Simulation summary

Calculations on the etch step (*O)Si(CH3)3 + HI(g) → (*O)SiI(CH3)2 + CH4(g) (HI replacing CH3) on α-cristobalite SiO₂(101) with 2.4 -OSi(CH3)3 nm⁻² and 2.4 OH nm⁻² (1.63 nm² surface cell) with transition-state theory on ωB97M-V//r²SCAN+rVV10 (remark: r2SCAN+rVV10 missed its lab check on barriers) yield a log10 of the reaction rate per free site (s⁻¹) from the gas at 1 Torr and 25 °C of -20.5, a log10 of the reaction rate per free site (s⁻¹) from the gas at 1 Torr and 250 °C of -11.0, a log10 of the reaction rate per free site (s⁻¹) from the gas at 1 Torr and 600 °C of -5.8, a log10 k (k in s⁻¹) at 25 °C, starting from the adsorbed state of -13.6 and a log10 k (k in s⁻¹) at 250 °C, starting from the adsorbed state of -3.0.